Relaxed structures from a DFT study of a free-standing (-111) film of 6 cation layers cut from monoclinic (P21/c) Hf0.5Zr0.5O2; Hf and Zr in alternate planes, with 2 H2O taken up on each face, doped with 2 N for O and 1 O vacancy per 44 Å² cell

They can include metastable forms, forms that only their symmetry keeps from distorting, and reference structures, such as a clean host or a free molecule. Many lattices were held, and may come from another functional. Learned potentials proposed many of the starting structures, and made any amorphous part.

A film (8 H, 12 Hf, 2 N, 49 O and 12 Zr atoms), relaxed in r2SCAN+rVV10:
83
Lattice="6.7262 0 0 3.2387 6.5365 0 0 0 35.1" pbc="T T F"
H 1.546 0.73 7.017
H 5.017 0.166 7.229
H 3.792 1.146 7.251
O 4.802 1.107 7.31
O 2.202 1.165 7.568
H 8.358 3.449 7.808
O 8.423 4.301 8.268
O 5.523 3.58 8.829
O 0.117 0.049 8.989
Zr 3.597 4.468 9.361
Hf 5.35 1.547 9.473
O 3.396 2.425 9.488
Zr 2.036 0.869 9.64
O 7.233 6.464 9.642
Hf 7.012 4.475 9.954
O 7.302 2.3 10.243
O 5.105 5.411 10.532
O 8.991 4.574 10.849
O 5.134 1.821 11.497
O 2.326 1.126 11.901
O 6.822 4.243 12.08
Zr 7.076 2.022 12.399
O 3.401 6.523 12.578
Hf 5.335 5.658 12.689
O 4.05 4.063 12.93
Zr 8.809 4.973 12.861
Hf 3.835 2.044 13.086
O 7.298 6.39 13.425
O 1.86 2.968 13.633
O 5.77 2.154 13.984
O 5.12 6.034 14.684
O 9.068 5.249 15.061
O 3.593 1.833 15.237
Zr 7.079 6.164 15.577
O 6.891 4.121 15.681
Hf 2.103 3.236 15.825
Zr 5.58 2.57 15.987
O 7.539 1.668 16.117
Hf 3.83 6.181 16.267
O 4.07 3.988 16.572
O 5.351 0.563 16.789
O 5.772 6.269 17.155
O 1.886 3.639 17.817
O 5.834 2.847 18.213
O 3.593 5.974 18.408
Zr 3.847 3.763 18.721
O 3.653 1.723 18.841
Hf 5.59 0.844 18.995
Zr 2.344 0.17 19.148
O 7.54 5.806 19.263
Hf 7.328 3.784 19.409
O 0.836 1.591 19.737
O 5.356 4.698 19.941
O 2.538 3.883 20.296
O 5.376 1.216 20.99
O 2.604 0.432 21.357
O 7.088 3.57 21.55
Zr 7.347 1.358 21.873
O 3.662 5.865 22.048
Hf 5.604 4.969 22.127
Zr 2.348 4.282 22.308
O 4.306 3.402 22.394
Hf 4.066 1.378 22.582
O 7.577 5.715 22.903
O 2.124 2.277 23.078
O 6.02 1.578 23.46
O 5.417 5.36 24.131
O 2.576 4.514 24.496
O 3.853 1.116 24.712
Zr 7.409 5.475 25.065
Zr 5.842 1.871 25.417
Hf 2.445 2.543 25.421
O 1.09 0.988 25.527
O 7.198 3.468 25.471
Hf 4.106 5.478 25.623
O 4.399 3.362 25.947
O 8.915 6.41 26.17
N 5.908 5.655 26.852
H 2.795 0.026 27.307
N 2.46 2.384 27.495
H 6.177 4.922 27.501
H 1.702 2.052 28.078
H 3.174 2.792 28.083

A film (8 H, 12 Hf, 2 N, 49 O and 12 Zr atoms), relaxed in r2SCAN+rVV10:
83
Lattice="6.7262 0 0 3.2387 6.5365 0 0 0 34.8" pbc="T T F"
H 1.556 0.666 6.995
H 5.029 0.107 7.213
H 3.801 1.085 7.231
O 4.811 1.048 7.292
O 2.212 1.102 7.546
H 8.364 3.397 7.787
O 8.431 4.248 8.25
O 5.531 3.525 8.811
O 3.363 6.53 8.97
Zr 3.606 4.413 9.343
Hf 5.358 1.492 9.454
O 3.403 2.37 9.465
Zr 2.044 0.814 9.619
O 7.241 6.409 9.624
Hf 7.02 4.42 9.936
O 7.31 2.245 10.223
O 5.114 5.356 10.512
O 2.274 4.517 10.83
O 5.142 1.768 11.477
O 2.334 1.071 11.88
O 6.83 4.188 12.061
Zr 7.086 1.968 12.378
O 3.408 6.468 12.559
Hf 5.342 5.603 12.668
Zr 8.817 4.918 12.842
O 4.058 4.008 12.911
Hf 3.843 1.989 13.066
O 7.305 6.334 13.404
O 1.869 2.913 13.613
O 5.778 2.098 13.964
O 5.128 5.98 14.665
O 9.075 5.194 15.041
O 3.601 1.777 15.218
Zr 7.086 6.109 15.555
O 6.898 4.065 15.658
Hf 2.109 3.181 15.809
Zr 5.587 2.515 15.966
O 0.82 1.611 16.101
Hf 3.837 6.123 16.247
O 4.077 3.931 16.552
O 5.359 0.507 16.769
O 5.781 6.209 17.138
O 1.891 3.594 17.798
O 5.84 2.796 18.192
O 3.601 5.914 18.388
Zr 3.856 3.709 18.704
O 3.662 1.664 18.816
Hf 5.599 0.789 18.967
Zr 2.355 0.108 19.129
O 7.554 5.752 19.257
Hf 7.33 3.731 19.394
O 0.847 1.537 19.7
O 5.366 4.645 19.93
O 2.545 3.801 20.277
O 5.394 1.172 20.962
O 2.607 0.405 21.351
O 7.092 3.515 21.541
Zr 7.369 1.318 21.83
O 3.672 5.81 21.965
Hf 5.589 4.924 22.158
Zr 2.353 4.255 22.275
O 4.318 3.343 22.39
Hf 4.086 1.323 22.552
O 7.557 5.661 22.864
O 2.131 2.248 23.108
O 6.067 1.441 23.418
O 5.374 5.331 24.168
O 2.62 4.534 24.41
O 3.845 1.05 24.655
Zr 7.389 5.448 25.014
Hf 2.483 2.563 25.297
O 7.252 3.415 25.314
Zr 5.922 1.806 25.352
O 1.213 0.987 25.804
O 4.516 3.206 25.778
Hf 4.035 5.368 25.766
O 8.904 6.416 26.105
N 5.962 5.453 26.883
N 2.69 3.93 27.124
H 6.209 4.642 27.443
H 6.082 6.277 27.466
H 8.633 4.324 27.64
H 3.311 3.499 27.805

A film (8 H, 12 Hf, 2 N, 49 O and 12 Zr atoms), relaxed in r2SCAN+rVV10:
83
Lattice="6.7262 0 0 3.2387 6.5365 0 0 0 34.9" pbc="T T F"
H 1.56 0.886 6.985
H 5.023 0.282 7.177
H 3.812 1.277 7.216
O 4.821 1.224 7.272
O 2.215 1.319 7.539
H 8.402 3.507 7.794
O 8.456 4.369 8.241
O 5.548 3.663 8.802
O 0.148 0.14 8.95
Zr 3.623 4.556 9.335
Hf 5.38 1.633 9.44
O 3.427 2.517 9.489
O 4.013 0.013 9.575
Zr 2.065 0.958 9.607
Hf 7.04 4.565 9.92
O 7.331 2.387 10.217
O 5.133 5.502 10.499
O 9.011 4.695 10.815
O 5.169 1.862 11.466
O 2.354 1.198 11.872
O 6.85 4.325 12.044
Zr 7.106 2.101 12.363
O 0.198 0.072 12.6
Hf 5.364 5.732 12.662
Zr 8.838 5.052 12.836
O 4.067 4.134 12.854
Hf 3.866 2.12 13.051
O 7.326 6.462 13.412
O 1.888 3.047 13.601
O 5.792 2.288 13.935
O 5.163 6.018 14.671
O 9.096 5.297 15.048
O 3.629 1.893 15.197
Zr 7.095 6.219 15.571
Hf 2.14 3.286 15.792
O 6.937 4.187 15.766
O 7.549 1.71 15.987
Zr 5.618 2.616 15.95
Hf 3.875 6.239 16.252
O 4.109 4.034 16.556
O 5.38 0.617 16.78
O 5.785 6.446 17.134
O 1.971 3.502 17.815
O 5.842 2.834 18.174
O 3.63 5.972 18.377
Zr 3.892 3.762 18.688
Hf 5.612 0.829 18.965
O 3.708 1.757 19.125
O 7.528 5.795 19.086
Zr 2.351 0.164 19.211
Hf 7.378 3.786 19.359
O 0.817 1.603 19.673
O 5.413 4.645 19.908
O 2.614 4.184 20.269
O 5.483 0.828 21.056
N 2.363 0.273 21.476
N 7.208 3.482 21.506
Zr 7.337 1.461 21.846
Hf 5.755 4.815 22.072
O 4.275 3.376 22.241
Zr 2.284 4.152 22.275
Hf 4.046 1.263 22.542
O 7.627 5.661 22.924
O 2.173 2.267 23.148
O 6.013 1.473 23.461
O 5.377 5.228 24.066
O 2.615 4.495 24.425
O 3.851 1.047 24.695
Zr 7.403 5.412 25.04
Hf 2.432 2.478 25.319
O 1.069 0.908 25.426
O 7.225 3.414 25.359
Zr 5.831 1.792 25.49
Hf 4.105 5.41 25.576
O 4.313 3.304 25.983
O 8.908 6.297 26.151
O 5.927 5.596 26.703
H 5.961 6.474 27.126
O 2.298 2.065 27.365
H 7.424 2.142 27.727
O 6.418 2.211 27.694
H 6.227 3.154 27.797
H 2.961 2.492 27.915

A film (8 H, 12 Hf, 2 N, 49 O and 12 Zr atoms), relaxed in r2SCAN+rVV10:
83
Lattice="6.7262 0 0 3.2387 6.5365 0 0 0 35" pbc="T T F"
H 1.528 0.9 6.994
H 4.99 0.285 7.177
H 3.784 1.285 7.223
O 4.793 1.227 7.276
O 2.184 1.331 7.548
H 8.383 3.491 7.804
O 8.433 4.355 8.246
O 5.523 3.655 8.81
O 0.124 0.132 8.955
Zr 3.598 4.548 9.34
Hf 5.354 1.625 9.448
O 3.402 2.51 9.501
O 3.986 0.004 9.573
Zr 2.039 0.952 9.615
Hf 7.018 4.555 9.924
O 7.305 2.378 10.224
O 5.109 5.494 10.506
O 8.987 4.692 10.821
O 5.142 1.849 11.473
O 2.327 1.187 11.877
O 6.826 4.312 12.049
Zr 7.078 2.09 12.376
O 0.175 0.06 12.616
Hf 5.34 5.72 12.657
Zr 8.813 5.038 12.845
O 4.043 4.124 12.86
Hf 3.837 2.11 13.06
O 7.299 6.451 13.41
O 1.863 3.035 13.61
O 5.76 2.273 13.942
O 5.149 5.997 14.677
O 9.062 5.291 15.055
O 3.593 1.871 15.204
Zr 7.067 6.208 15.563
O 6.901 4.175 15.729
Hf 2.097 3.269 15.822
O 7.518 1.689 16.011
Zr 5.576 2.634 15.958
Hf 3.865 6.206 16.24
O 4.04 4.005 16.553
O 5.362 0.605 16.759
O 5.794 6.419 17.179
O 1.873 3.504 17.846
O 5.786 2.871 18.143
O 3.59 5.923 18.32
Zr 3.818 3.755 18.738
Hf 5.578 0.788 18.821
O 3.714 1.726 19.127
Zr 2.27 0.201 19.245
O 7.562 5.817 19.363
Hf 7.285 3.701 19.461
N 7.249 1.486 19.933
O 5.337 4.714 19.935
O 2.492 3.914 20.288
O 2.643 0.398 21.406
O 7.079 3.59 21.61
Zr 0.693 1.379 22.058
O 3.647 5.861 22.141
O 4.317 3.292 22.182
Hf 5.573 4.932 22.16
Zr 2.332 4.252 22.327
Hf 3.911 1.369 22.779
O 7.542 5.723 22.965
N 2.136 2.29 23.212
O 5.892 1.582 23.441
O 5.382 5.201 24.17
O 2.548 4.518 24.521
O 3.822 1.054 24.852
Zr 7.365 5.414 25.109
O 0.986 0.919 25.409
Hf 2.353 2.516 25.385
O 7.167 3.433 25.518
Zr 5.781 1.803 25.571
Hf 4.054 5.428 25.658
O 4.251 3.325 26.057
O 8.876 6.314 26.241
O 5.866 5.65 26.768
H 2.652 0.007 27.168
O 2.223 1.964 27.426
H 7.365 2.07 27.795
O 6.355 2.161 27.772
H 6.19 3.107 27.893
H 2.875 2.368 28.006

A film (8 H, 12 Hf, 2 N, 49 O and 12 Zr atoms), relaxed in r2SCAN+rVV10:
83
Lattice="6.7262 0 0 3.2387 6.5365 0 0 0 35" pbc="T T F"
H 1.555 0.884 7.014
H 5.017 0.272 7.203
H 3.809 1.27 7.245
O 4.817 1.214 7.3
O 2.211 1.316 7.569
H 8.402 3.488 7.822
O 8.455 4.35 8.268
O 5.547 3.646 8.829
O 0.147 0.125 8.976
Zr 3.623 4.541 9.36
Hf 5.378 1.617 9.47
O 3.426 2.502 9.522
Zr 2.063 0.943 9.635
O 7.25 6.534 9.599
Hf 7.039 4.548 9.946
O 7.329 2.371 10.247
O 5.132 5.486 10.525
O 9.009 4.683 10.839
O 5.168 1.843 11.497
O 2.353 1.18 11.901
O 6.85 4.309 12.071
Zr 7.104 2.084 12.396
O 0.196 0.055 12.632
Hf 5.363 5.715 12.687
O 4.066 4.117 12.873
Zr 8.839 5.031 12.859
Hf 3.865 2.106 13.081
O 7.329 6.445 13.437
O 1.888 3.03 13.629
O 5.789 2.277 13.97
O 5.165 5.995 14.696
O 9.096 5.275 15.071
O 3.626 1.875 15.224
Zr 7.105 6.2 15.581
Hf 2.14 3.264 15.833
O 6.94 4.171 15.803
O 7.549 1.689 16.02
Zr 5.615 2.602 15.99
Hf 3.862 6.215 16.269
O 4.11 4.014 16.592
O 5.377 0.602 16.798
O 5.786 6.431 17.145
O 1.974 3.482 17.852
O 5.847 2.821 18.227
O 3.628 5.952 18.383
Zr 3.887 3.749 18.748
Hf 5.625 0.816 19.006
O 3.705 1.733 19.126
O 7.539 5.779 19.118
Zr 2.366 0.144 19.162
Hf 7.388 3.765 19.41
O 0.854 1.551 19.703
O 5.42 4.678 19.948
O 2.607 4.158 20.311
O 5.47 0.893 21.063
O 2.356 0.254 21.458
N 7.18 3.403 21.524
Zr 7.316 1.445 21.898
Hf 5.788 4.804 22.126
O 4.303 3.378 22.32
Zr 2.269 4.103 22.355
Hf 4.114 1.212 22.653
N 7.632 5.633 22.916
O 2.188 2.154 23.165
O 6.032 1.469 23.504
O 5.291 5.331 24.05
O 2.628 4.419 24.49
O 3.876 1.063 24.788
Zr 7.418 5.4 25.021
O 7.195 3.391 25.303
Hf 2.432 2.472 25.393
O 1.083 0.917 25.568
Zr 5.841 1.796 25.577
Hf 4.102 5.4 25.625
O 4.337 3.305 26.038
O 8.925 6.269 26.167
O 5.931 5.527 26.734
H 6.004 6.374 27.198
O 2.232 2.304 27.449
O 6.386 2.312 27.736
H 7.4 2.303 27.788
H 6.137 3.246 27.793
H 2.892 2.75 27.986

A film (8 H, 12 Hf, 2 N, 49 O and 12 Zr atoms), relaxed in r2SCAN+rVV10:
83
Lattice="6.7262 0 0 3.2387 6.5365 0 0 0 34.9" pbc="T T F"
H 1.575 0.737 7.023
H 5.05 0.179 7.236
O 4.833 1.12 7.316
H 3.823 1.158 7.256
O 2.233 1.173 7.572
H 8.386 3.47 7.812
O 8.453 4.321 8.274
O 5.554 3.597 8.835
O 0.146 0.066 8.996
Zr 3.628 4.485 9.367
Hf 5.381 1.565 9.478
O 3.425 2.442 9.488
Zr 2.066 0.886 9.646
O 7.265 6.482 9.651
Hf 7.043 4.492 9.961
O 7.333 2.317 10.248
O 5.136 5.427 10.538
O 2.297 4.588 10.856
O 5.164 1.843 11.502
O 2.356 1.145 11.907
O 6.853 4.26 12.086
Zr 7.108 2.041 12.405
O 0.191 0.004 12.578
Hf 5.364 5.676 12.695
O 4.081 4.081 12.942
Zr 8.839 4.992 12.867
Hf 3.867 2.061 13.092
O 7.327 6.407 13.43
O 1.891 2.986 13.639
O 5.802 2.165 13.991
O 5.146 6.062 14.689
O 9.096 5.269 15.067
O 3.622 1.852 15.243
Zr 7.104 6.182 15.585
O 6.919 4.136 15.677
Hf 2.132 3.255 15.826
Zr 5.606 2.586 15.995
O 0.845 1.688 16.134
Hf 3.855 6.2 16.274
O 4.096 4.008 16.576
O 5.377 0.581 16.799
O 5.8 6.264 17.163
O 1.912 3.676 17.82
O 5.869 2.866 18.218
O 3.617 6.014 18.417
Zr 3.871 3.788 18.729
O 3.671 1.744 18.814
Hf 5.609 0.875 19.02
Zr 2.353 0.203 19.153
O 7.564 5.835 19.315
Hf 7.36 3.8 19.4
O 0.858 1.621 19.79
O 5.367 4.705 19.953
O 2.598 3.927 20.315
O 5.373 1.354 20.999
O 2.607 0.437 21.305
O 7.072 3.597 21.516
Zr 7.407 1.455 21.965
Hf 5.729 5.096 22.109
O 3.727 5.858 22.123
Zr 2.237 4.418 22.312
Hf 4.118 1.242 22.621
N 7.513 5.761 22.937
N 2.383 2.422 22.967
O 5.908 1.958 23.412
O 5.356 5.038 24.092
O 2.551 4.558 24.461
O 3.888 1.077 24.786
O 1.008 0.934 25.108
Zr 7.371 5.453 25.09
Hf 2.408 2.531 25.212
Zr 5.8 1.873 25.525
O 7.241 3.456 25.518
Hf 4.064 5.465 25.576
O 4.246 3.354 26.012
O 8.938 6.371 26.183
O 5.846 5.734 26.683
H 2.61 0.121 27.043
O 2.258 1.861 27.248
H 7.451 2.032 27.684
O 6.439 2.15 27.718
H 2.919 2.26 27.822
H 6.313 3.095 27.877

A film (8 H, 12 Hf, 2 N, 49 O and 12 Zr atoms), relaxed in r2SCAN+rVV10:
83
Lattice="6.7262 0 0 3.2387 6.5365 0 0 0 34.9" pbc="T T F"
H 1.574 0.756 7
H 5.05 0.222 7.23
H 3.814 1.19 7.239
O 4.825 1.161 7.302
O 2.229 1.194 7.55
H 8.364 3.536 7.789
O 8.437 4.382 8.259
O 5.539 3.652 8.82
O 0.132 0.117 8.982
Zr 3.613 4.538 9.354
Hf 5.366 1.618 9.461
O 3.409 2.493 9.461
Zr 2.052 0.937 9.625
O 7.252 6.535 9.645
Hf 7.028 4.545 9.946
O 7.319 2.37 10.228
O 5.121 5.48 10.523
O 9.01 4.635 10.844
O 5.147 1.904 11.482
O 2.341 1.199 11.888
O 6.837 4.315 12.071
Zr 7.094 2.094 12.386
O 0.177 0.057 12.561
Hf 5.351 5.731 12.676
O 4.068 4.137 12.932
Zr 8.823 5.046 12.855
Hf 3.849 2.117 13.073
O 7.311 6.465 13.417
O 1.873 3.041 13.623
O 5.785 2.206 13.967
O 5.133 6.115 14.676
O 9.088 5.32 15.054
O 3.605 1.926 15.229
O 6.892 4.197 15.647
Zr 7.083 6.242 15.577
Hf 2.107 3.32 15.828
Zr 5.58 2.645 15.964
O 7.543 1.747 16.116
Hf 3.848 6.257 16.247
O 4.089 4.07 16.6
O 5.348 0.62 16.793
O 5.814 6.394 17.169
O 8.598 3.793 17.802
O 5.834 2.877 18.133
O 3.563 6.047 18.36
Zr 3.921 3.898 18.749
Hf 5.706 1.002 18.977
O 3.717 1.767 18.963
Zr 2.229 0.335 19.174
Hf 7.347 3.683 19.429
N 7.497 1.674 19.777
N 5.608 4.874 19.796
O 2.449 4.333 20.19
O 5.333 0.933 20.965
O 2.579 0.485 21.372
O 7.138 3.561 21.595
Zr 7.319 1.355 21.925
Hf 5.626 4.984 22.034
O 4.273 3.375 22.058
O 3.701 5.88 22.195
Zr 2.359 4.308 22.282
Hf 4.084 1.385 22.568
O 7.564 5.728 22.896
O 2.168 2.3 23.096
O 5.954 1.717 23.448
O 5.428 5.158 24.104
O 2.574 4.478 24.434
O 3.843 1.079 24.707
Zr 7.373 5.419 25.027
O 1.031 0.917 25.306
Hf 2.394 2.488 25.314
Zr 5.798 1.825 25.51
O 7.221 3.433 25.466
Hf 4.089 5.425 25.555
O 4.268 3.325 26.012
O 8.901 6.326 26.129
O 5.886 5.659 26.688
H 2.669 0.014 27.092
O 2.279 1.952 27.339
H 7.406 2.067 27.734
O 6.401 2.162 27.722
H 6.244 3.109 27.845
H 2.94 2.367 27.9

A film (8 H, 12 Hf, 2 N, 49 O and 12 Zr atoms), relaxed in r2SCAN+rVV10:
83
Lattice="6.7262 0 0 3.2387 6.5365 0 0 0 34.9" pbc="T T F"
H 1.59 1.038 7
H 5.02 0.33 7.154
H 3.85 1.365 7.233
O 4.856 1.276 7.276
O 2.244 1.45 7.572
H 1.764 3.422 7.855
O 8.516 4.302 8.279
O 5.59 3.634 8.84
O 0.209 0.127 8.95
Zr 3.656 4.536 9.38
Hf 5.434 1.608 9.456
O 7.277 6.525 9.511
Zr 2.118 0.938 9.622
O 3.487 2.501 9.6
Hf 7.097 4.545 9.938
O 7.379 2.365 10.241
O 5.181 5.486 10.526
O 9.035 4.764 10.836
O 5.257 1.716 11.5
O 2.369 1.138 11.87
O 6.895 4.26 12.06
Zr 7.156 2.047 12.378
O 4.07 4.075 12.747
Hf 5.391 5.665 12.664
O 0.253 0.044 12.856
Zr 8.856 4.985 12.921
Hf 3.92 2.072 13.04
O 7.32 6.423 13.359
O 1.95 2.937 13.611
O 5.883 2.476 13.971
O 5.263 5.647 14.744
N 3.747 1.766 15.193
N 8.873 5.099 15.168
Zr 7.121 6.279 15.529
Hf 2.291 3.1 15.78
O 0.823 1.645 15.964
Zr 5.547 2.444 15.975
Hf 3.824 6.073 16.216
O 4.156 3.939 16.593
O 5.427 0.561 16.834
O 5.831 6.146 17.144
O 1.892 3.537 17.764
O 5.888 2.81 18.186
O 3.63 5.911 18.358
Zr 3.891 3.711 18.71
O 3.705 1.668 18.818
Hf 5.646 0.789 18.984
Zr 2.392 0.116 19.122
O 7.594 5.752 19.268
Hf 7.377 3.726 19.376
O 0.874 1.522 19.723
O 5.394 4.648 19.917
O 2.578 3.824 20.261
O 5.419 1.174 20.981
O 2.644 0.385 21.349
O 7.136 3.517 21.528
Zr 7.37 1.308 21.886
O 3.695 5.812 22.011
Hf 5.645 4.919 22.092
O 4.336 3.352 22.347
Zr 2.388 4.236 22.271
Hf 4.131 1.332 22.569
O 7.611 5.664 22.885
O 2.173 2.227 23.083
O 6.048 1.528 23.465
O 5.442 5.262 24.099
O 2.622 4.466 24.434
O 3.889 1.06 24.717
Zr 7.428 5.406 25.023
Hf 2.445 2.473 25.311
O 1.09 0.908 25.419
O 7.239 3.413 25.366
Zr 5.851 1.798 25.508
Hf 4.123 5.408 25.583
O 4.334 3.315 25.986
O 8.939 6.291 26.147
O 5.948 5.593 26.706
H 5.992 6.467 27.132
O 2.31 2.092 27.357
O 6.439 2.22 27.702
H 7.448 2.159 27.728
H 6.244 3.163 27.8
H 2.973 2.528 27.9

A film (8 H, 12 Hf, 2 N, 49 O and 12 Zr atoms), relaxed in r2SCAN+rVV10:
83
Lattice="6.7262 0 0 3.2387 6.5365 0 0 0 34.9" pbc="T T F"
H 1.514 0.952 6.998
H 4.97 0.304 7.167
H 3.774 1.314 7.222
O 4.782 1.247 7.271
O 2.173 1.38 7.553
H 8.386 3.481 7.803
O 8.43 4.35 8.239
O 5.518 3.657 8.801
O 0.121 0.144 8.943
Zr 3.595 4.557 9.329
Hf 5.35 1.629 9.446
O 3.974 0.012 9.549
O 3.401 2.522 9.524
Zr 2.033 0.964 9.617
Hf 7.012 4.563 9.912
O 7.296 2.385 10.231
O 5.103 5.503 10.497
O 8.974 4.728 10.799
O 5.144 1.815 11.479
O 2.319 1.184 11.884
O 6.823 4.315 12.038
Zr 7.062 2.089 12.387
O 0.175 0.065 12.664
Hf 5.337 5.717 12.657
O 4.025 4.118 12.797
Zr 8.813 5.033 12.823
Hf 3.846 2.112 13.064
O 7.301 6.445 13.411
O 1.855 3.035 13.615
O 5.748 2.337 13.951
O 5.171 5.901 14.685
O 9.04 5.245 15.028
O 3.597 1.842 15.2
Zr 7.087 6.172 15.549
Hf 2.089 3.231 15.792
O 7.488 1.66 15.912
Zr 5.556 2.564 16.034
O 6.907 4.162 15.963
Hf 3.846 6.195 16.223
O 4.024 4.005 16.503
O 5.371 0.516 16.764
O 2.58 0.068 17.144
O 1.953 3.242 17.87
N 5.576 2.674 18.316
N 3.678 5.886 18.363
Zr 3.823 3.855 18.664
Hf 5.714 0.685 18.954
Zr 2.243 0.027 19.146
O 7.485 5.764 19.125
Hf 7.254 3.647 19.358
O 0.854 1.519 19.77
O 5.365 4.671 19.981
O 2.533 3.719 20.271
O 5.326 1.095 20.95
O 2.594 0.378 21.35
O 7.068 3.487 21.507
Zr 7.306 1.284 21.903
O 3.644 5.786 22.012
Hf 5.596 4.897 22.111
Zr 2.336 4.202 22.257
O 4.29 3.326 22.37
Hf 4.078 1.305 22.563
O 7.553 5.624 22.888
O 2.109 2.204 23.086
O 5.989 1.498 23.464
O 5.386 5.251 24.116
O 2.568 4.442 24.441
O 3.833 1.035 24.718
Zr 7.374 5.381 25.029
Hf 2.388 2.449 25.313
O 1.03 0.886 25.43
O 7.179 3.387 25.362
Zr 5.792 1.775 25.516
Hf 4.064 5.385 25.595
O 4.278 3.289 25.993
O 8.88 6.27 26.158
O 5.892 5.563 26.718
H 5.94 6.435 27.149
O 2.246 2.088 27.361
O 6.378 2.21 27.705
H 7.388 2.153 27.732
H 6.179 3.153 27.797
H 2.91 2.524 27.902
